Simulation summary

crystal & system & method & remark & principal ²⁹Si hyperfine value (smallest in size) [MHz] & principal ²⁹Si hyperfine value (middle in size) [MHz] & principal ²⁹Si hyperfine value (largest in size) [MHz] \\
\hline
silicon (Si) & S-vacancy complex, charge +1, spin 1/2, about Cs symmetry, nucleus: Si with 4 Si at 2.35 to 2.36 Å, 5.92 Å from the atom with the most spin, mean of 2 alike & HSE06 & the isotropic part lacks core polarization & -8.91 & -9.32 & -15.1 \\